Compound & Space group & Case & Theory & Remark & Result \\
\hline
monoclinic HfO2 & P21/c & Ca on Hf's site next to a vacancy of O, charge -1, spin 1/2, on the O site with 3 Hf at a mean 2.08 Å, about C1 symmetry, nucleus: O with 4 Hf at 2.08 to 2.25 Å, 4.92 Å from the atom with the most spin & HSE06 & - & ¹⁷O isotropic hyperfine coupling constant -7.87 MHz; anisotropic ¹⁷O hyperfine coupling constant b (A∥ = a + 2b) -1.31 MHz; Voronoi spin population of the atom 0.009 electrons; l = 0 projected spin population in the atom's PAW sphere 0.001 electrons; local p-channel spin population (PAW-sphere projection) 0.005 electrons \\
alpha-Al2O3 & No. 167 & substitutional technetium on the aluminum site, charge +2, spin 1, about C1 symmetry, nucleus: O with 3 Al at 1.88 to 2.04 Å and 1 Tc at 1.93 Å, 1.93 Å from the atom with the most spin & PBEsol on HSE06 geometries & - & ¹⁷O isotropic hyperfine coupling constant -1.17 MHz; anisotropic ¹⁷O hyperfine coupling constant b (A∥ = a + 2b) 5.35 MHz; ¹⁷O CQ -2.53 MHz; Voronoi spin population of the atom 0.139 electrons \\
cubic MgO & No. 225 & substitutional technetium on the magnesium site, charge +2, spin 3/2, about Oh symmetry, nucleus: O with 1 Tc at 2.02 Å and 5 Mg at 2.15 to 2.24 Å, 2.02 Å from the atom with the most spin, mean of 6 alike & r2SCAN on HSE06 geometries & in a test radical the isotropic part was over 25% off the all-electron value & ¹⁷O isotropic hyperfine coupling constant -4.59 MHz; anisotropic ¹⁷O hyperfine coupling constant b (A∥ = a + 2b) 2.92 MHz \\
HfZrO4 & No. 7 & pair made of a vacancy on the oxygen sublattice and substitutional tungsten on the hafnium site, polar orthorhombic phase, Hf and Zr in alternate (001) planes, charge -1, spin 1/2, on the O site with 1 Hf and 2 Zr at a mean 2.11 Å, about C1 symmetry, nucleus: O with 1 Hf at 2.06 Å, 1 W at 2.06 Å and 1 Zr at 2.26 Å, 2.06 Å from the atom with the most spin & DD-PBE0 on HSE06 geometries & this charge is never the stable one; the ground state is unsure & ¹⁷O isotropic hyperfine coupling constant -2.15 MHz; anisotropic ¹⁷O hyperfine coupling constant b (A∥ = a + 2b) -6.76 MHz; Voronoi spin population of the atom 0.059 electrons \\
monoclinic ZrO2 & - & pair made of substitutional titanium on the zirconium site and substitutional fluorine on the oxygen site, charge 0, spin 1/2, on the O site with 3 Zr at a mean 2.09 Å, about C1 symmetry, nucleus: O with 1 Ti at 2.08 Å and 3 Zr at 2.14 to 2.24 Å, 2.08 Å from the atom with the most spin & PBEsol on HSE06 geometries & - & ¹⁷O isotropic hyperfine coupling constant 2.52 MHz; anisotropic ¹⁷O hyperfine coupling constant b (A∥ = a + 2b) -3.59 MHz; Voronoi spin population of the atom 0.025 electrons \\
beta-Ga2O3 & - & pair made of substitutional hafnium on the gallium site and substitutional iron on the gallium site, charge +1, spin 5/2, on the Ga site with 6 O at a mean 2.00 Å and the Ga site with 6 O at a mean 2.00 Å, about C1 symmetry, nucleus: O with 3 Ga at 1.87 to 2.10 Å and 1 Fe at 2.05 Å, 2.05 Å from the atom with the most spin & r2SCAN on HSE06 geometries & in a test radical the isotropic part was over 25% off the all-electron value & ¹⁷O isotropic hyperfine coupling constant -11.4 MHz; anisotropic ¹⁷O hyperfine coupling constant b (A∥ = a + 2b) -3.08 MHz \\